First-principles data

| Compound | Space group | Case | Method | Remark | Result | observed |
|---|---|---|---|---|---|---|
| HgGe3Si4As2 | C2, monoclinic | - | r²SCAN+rVV10 | - | formation energy 0.05 eV/atom | - |
| HfOS | Pnma | - | r²SCAN+rVV10 | - | density 8.76 g/cm³; signed distance to the hull of all other phases (positive above) 140 meV per atom; cohesive energy 6.92 eV/atom | - |
| AlN | F-43m | temperature: 300, grain: 20 | Boltzmann equation in r²SCAN | - | Tr(κL)/3 at room temperature from DFT (r2SCAN) and the Boltzmann transport equation 312.67 W m-1 K-1; smallest eigenvalue of the κL tensor at room temperature (r2SCAN-BTE) 312.67 W m-1 K-1; κph anisotropy ratio (max/min, 300 K, r2SCAN-BTE) 1.00; mean relative phonon linewidth at room temperature (BTE, r2SCAN) 0.18 %; fraction of the phonon thermal conductivity carried by interband tunneling at room temperature (r2SCAN BTE) 0.56 %; isotropically averaged lattice contribution to the thermal conductivity for a crystallite size of 20 nm at room temperature (DFT, r2SCAN) 39.7 W m-1 K-1 | AlN (hexagonal, P63mc): thermal conductivity 285 W/(m K) |
| YPSe4 | P-1, triclinic | - | r²SCAN+rVV10 | - | net spin moment 0.00 μB per atom | - |
| Sn2Ru2La | P4/nmm, tetragonal | - | r²SCAN | - | cell volume per atom 22.1 A^3/atom | - |
| ThAlGa3CaN6 | P1, triclinic | - | PBEsol, of the electrons alone, at long wavelengths | - | RI 2.512; Δn 0.052 | - |
| CaBe2Zn9 | I41/amd | (310) surface | r²SCAN | - | specific surface energy 1.25 J/m2 | - |
| Tb2SrS4 | Pnma, orthorhombic | - | r²SCAN+rVV10 | 4f moments left out | net spin moment 0.00 μB per atom | - |
| Al2GaSI5 | P-1, triclinic | - | r²SCAN | - | formation energy -0.74 eV/atom | - |
| LuLi3At6 | C2, monoclinic | - | HSE06 | - | calculated direct band gap 3.50 eV | - |
| RuNbB2 | Pmc2_1, orthorhombic | (010) surface | PBEsol | - | electron work function 4.90 eV | - |
| Cs2NO3Br | Imm2, orthorhombic | - | rev-vdW-DF2 | - | cell volume per atom 24.7 A^3/atom | - |